{"formula": "CdHgSeTe", "sg": "P2", "xc": "HSE", "calculated widest gap near the Fermi level [eV]": 0.739, "calculated gap between filled and empty levels [eV]": 0.739}
{"formula": "palmierite-type Ba3Nb2O8", "sg": "R-3m", "case": "Ta substituting for Nb, 1 in 4", "xc": "AM05", "calculated widest gap near the Fermi level [eV]": 4.649, "calculated gap between filled and empty levels [eV]": 4.649}
{"formula": "langasite-type Ba3Ga3Si2NbO14", "xc": "HSE", "calculated widest gap near the Fermi level [eV]": 5.207, "calculated gap between filled and empty levels [eV]": 5.207}
{"formula": "montebrasite (LiHAlPO5)", "case": "Si-on-Al substitution (Si_Al) (site 1 of 2), substituted fraction x = 1/4", "xc": "HSE", "calculated widest gap near the Fermi level [eV]": 5.301, "calculated gap between filled and empty levels [eV]": 1.106, "net spin moment of the cell [μB]": 1, "largest spin moment on one atom [μB]": 0.332}
{"formula": "SrAl4O7", "sg": "C2/c", "case": "Pb substituting for Al (site 1 of 2), 1 in 16", "xc": "GGA-PBEsol", "calculated widest gap near the Fermi level [eV]": 2.474, "calculated gap between filled and empty levels [eV]": 0.356, "measured": "SrAl4O7 (C2/c): optical gap = 5.11 eV (powder, doped with 15% Dy3+, combustion synthesis, UV absorption)"}
{"formula": "α-NiMoO4", "case": "Fe-on-Ni substitution (Fe_Ni) (site 2 of 2), substituted fraction x = 1/4", "xc": "DFT-LDA", "calculated widest gap near the Fermi level [eV]": 0.598, "calculated gap between filled and empty levels [eV]": 0.000, "measured": "undoped NiMoO4 (C2/m): band gap = 2.0 eV"}
{"formula": "ordered In0.75Al0.25P0.75As0.25", "sg": "Cm", "xc": "GGA-PBEsol", "remark": "doubtful: it relaxed to a cell whose proportions differ from the given one's by over 8%", "calculated widest gap near the Fermi level [eV]": 0.841, "calculated gap between filled and empty levels [eV]": 0.841}
{"formula": "Sc2Ni2O7", "sg": "Fd-3m", "case": "Ti-on-Sc substitution (Ti_Sc), substituted fraction x = 1/8", "xc": "r²SCAN", "calculated widest gap near the Fermi level [eV]": 0.981, "calculated gap between filled and empty levels [eV]": 0.000}
{"formula": "GeSi11", "sg": "R3", "xc": "r2SCAN+rVV10", "calculated widest gap near the Fermi level [eV]": 0.558, "calculated gap between filled and empty levels [eV]": 0.558}
{"formula": "ZnBr2", "sg": "I-42d", "xc": "PBE0", "calculated widest gap near the Fermi level [eV]": 5.302, "calculated gap between filled and empty levels [eV]": 5.302}
{"formula": "BaBS3", "sg": "P1", "case": "neutral B vacancy (site 2 of 2), 30-atom cell", "xc": "DD-RSH-CAM", "calculated widest gap near the Fermi level [eV]": 2.283, "calculated gap between filled and empty levels [eV]": 2.283, "net spin moment of the cell [μB]": 1, "largest spin moment on one atom [μB]": 0.751}
{"formula": "Rb2TaSCl5", "sg": "I4mm", "case": "neutral Cl vacancy (5-fold site), 36-atom cell", "xc": "HSE", "calculated widest gap near the Fermi level [eV]": 2.917, "calculated gap between filled and empty levels [eV]": 0.252, "largest spin moment on one atom [μB]": 0.539}
{"formula": "PbCdZn6Se8", "sg": "P-42m", "xc": "TPSSh", "calculated widest gap near the Fermi level [eV]": 0.951, "calculated gap between filled and empty levels [eV]": 0.951}
{"formula": "PbSn2Se2Te", "sg": "P3m1", "case": "Sb substituting for Sn (next to 3 Se and 3 Te), 1 in 8", "xc": "HSE", "calculated widest gap near the Fermi level [eV]": 0.296, "calculated gap between filled and empty levels [eV]": 0.000}
{"formula": "Cd4OF6", "sg": "P42/nmc", "case": "S substituting for F (site 1 of 2), 1 in 24", "xc": "HSE", "calculated widest gap near the Fermi level [eV]": 1.600, "calculated gap between filled and empty levels [eV]": 1.600, "net spin moment of the cell [μB]": 1, "largest spin moment on one atom [μB]": 0.600}
{"formula": "K2Te3", "sg": "Pnma", "xc": "GGA-PBEsol", "calculated widest gap near the Fermi level [eV]": 0.718, "calculated gap between filled and empty levels [eV]": 0.718}